First-principles data

calcium rhodium hydride Ca2RhH5 (space group P4/nmm, #129) | r2SCAN meta-GGA | magnetic moment: 0.0 μB per atom
Cs2Si2S5 (space group I-42m) | r2SCAN+rVV10 | magnetic moment: 0.0 μB per atom
CrRhPt2 (space group P4/mmm) | GGA-PBE | magnetic moment: 0.5 μB per atom
La3Sr4Te4Cl6 (space group R-3m, #166) | r2SCAN meta-GGA | magnetic moment: 0.0 μB per atom
calcium lanthanum copper oxide CaLa2Cu2O6 (space group I4mm, #107) | r2SCAN meta-GGA | magnetic moment: 0.0 μB per atom
tin niobium sulfide SnNb3S6 (space group R-3m, #166) | r2SCAN meta-GGA | magnetic moment: 0.0 μB per atom
PrSCl (space group P21/c, #14) | GGA-PBE (remark: 4f moments left out) | magnetic moment: 0.0 μB per atom
Cl (space group Cmce, #64) | r2SCAN+rVV10 | magnetic moment: 0.0 μB per atom
ZnLi2GeSe4 (space group I-4, #82) | r2SCAN+rVV10 | magnetic moment: 0.0 μB per atom
nickel palladium chloride Ni2Pd3Cl10 (space group C2/m, #12) | r2SCAN+U+rVV10 | magnetic moment: 0.0 μB per atom
Ac2CuFeO6 (space group R-3) | r2SCAN+U | magnetic moment: 0.3 μB per atom
potassium mercury arsenide K2HgAs2 (space group Pbcn, #60) | r2SCAN meta-GGA | magnetic moment: 0.0 μB per atom
palladium titanium sulfide PdTiS2 (space group R-3m, #166) | r2SCAN meta-GGA | magnetic moment: 0.0 μB per atom
sodium platinum boride NaPt3B (space group P6/mmm, #191) | r2SCAN meta-GGA | magnetic moment: 0.0 μB per atom
Be8Ti9Si4Te3 (space group P-62m, #189) | r2SCAN meta-GGA | magnetic moment: 0.0 μB per atom
NdIr6B2C (space group I4/mmm) | r2SCAN+rVV10 (remark: 4f moments left out) | magnetic moment: 0.0 μB per atom
BaMnRuH6 (space group Fdd2) | r2SCAN meta-GGA | magnetic moment: 0.0 μB per atom
lanthanum iron iridium silicide LaFeIrSi2 (space group I-4m2, #119) | r2SCAN meta-GGA | magnetic moment: 0.0 μB per atom
barium strontium titanium oxide BaSrTiO4 (space group Cmcm, #63) | r2SCAN meta-GGA | magnetic moment: 0.0 μB per atom
EuPtBi (space group P63/mmc) | r2SCAN meta-GGA | magnetic moment: 2.2 μB per atom
lithium osmium nitride Li4OsN4 (space group P42/nmc, #137) | GGA-PBE | magnetic moment: 0.0 μB per atom
cobalt beryllium silicide Co2BeSi (space group P21, #4) | r2SCAN meta-GGA (remark: the magnetic order is undecided) | magnetic moment: 0.2 μB per atom
sodium nickel gallium oxide NaNi3GaO5 (space group R3m, #160) | r2SCAN meta-GGA (remark: the magnetic order is undecided) | magnetic moment: 0.2 μB per atom
yttrium scandium selenide YScSe3 (space group Fddd, #70) | r2SCAN+rVV10 | magnetic moment: 0.0 μB per atom
scandium indium telluride ScInTe3 (space group Fddd, #70) | r2SCAN+rVV10 | magnetic moment: 0.0 μB per atom
strontium scandium sulfide Sr2Sc2S5 (space group Cmcm, #63) | r2SCAN+rVV10 | magnetic moment: 0.0 μB per atom
cesium rhenium carbide CsReC2 (space group Fd-3m, #227) | GGA-PBE | magnetic moment: 0.0 μB per atom
NaHfI5 (space group Fddd) | r2SCAN meta-GGA | magnetic moment: 0.0 μB per atom
cesium copper indium chloride Cs2CuInCl6 (space group R-3m, #166) | r2SCAN+rVV10 | magnetic moment: 0.0 μB per atom
cesium rubidium lithium sulfide Cs2RbLiS2 (space group P21/m, #11) | r2SCAN meta-GGA | magnetic moment: 0.0 μB per atom
Na-In-Pb compound Na2In3Pb (space group R-3m, #166) | r2SCAN meta-GGA | magnetic moment: 0.0 μB per atom
PdCs2I4Br2 (space group I4/mmm, #139) | r2SCAN meta-GGA | magnetic moment: 0.0 μB per atom